Formula  Symmetry  Case  Functional  Remark  DOS within ~0.2 eV of EF [states/eV per atom]
YbAu3  Pmmn  (001) surface, 5.2 Å film  PBEsol  doubtful: the cells may differ in a second way, such as a distortion that only some of them made, so their differences needn't come from the stated change  2.958